crystal & symmetry & method & calculated band gap Eg [eV] \\
\hline
Mg2O8Te3 & C2/c, No. 15 & HSE06@PBE & 4.7 \\